In8P7As (R3), -3.6% uniaxial strain along [0001] | PBEsol | volume per atom: 22.9 Å³ per atom
monoclinic Cd2Pb8S5Te5 (Cm, #8), -1% [100] uniaxial strain | SevenNet-0 (machine-learned potential) | volume per atom: 30.5 Å³ per atom